{"compound": "Mg diffusion along the (11-22)[1-100] symmetric tilt grain boundary in hcp Ru", "method": "DFT-r2SCAN", "remark": "this method missed its lab check", "segregation energy referenced to the solute's lowest-energy site in bulk Ru (negative values favor segregation) [eV]": -0.47}